Computed values

Crystal; System; Functional; Remark; Thermodynamic charge-state transition energy (+2/0) measured from the valence band top of amorphous GeO₂ [eV]; Depth of the (+2/0) defect level below the conduction band edge of amorphous GeO₂ [eV]; Defect level (+1/0) above EV of germanium [eV]; CTL (+1/0) depth below the Ge CBM [eV]; Thermodynamic charge-state transition energy (+1/0) measured from the valence band top of amorphous GeO₂ [eV]; Depth of the (+1/0) defect level below the conduction band edge of amorphous GeO₂ [eV]
near-interfacial oxygen vacancy in the GeO₂/Ge(001) system; within a-GeO₂, 4.9 Å beyond interface 2, first shell of 2 Ge; HSE06; "one site in one model; one charge is only metastable; not converged with the cell's size; this method missed its lab check"; 3.28; 1.91; -0.05; 0.71; 3.26; 1.92